Task: estimate the r2SCAN+rVV10 result for the etch step (*Ge)GeF3 + Cl2(g) → *GeCl + GeClF3(g) (Cl2 breaking the last Ge-Ge back bond; once the site has reacted with 2 F2) on Ge(111) with every top Ge atom bearing a single F (in-plane supercell area: 1.25 nm2) (remark: an adsorbed atom starts beneath the surface).
Answer: new Ge–Cl bond length in the product 2.20 Å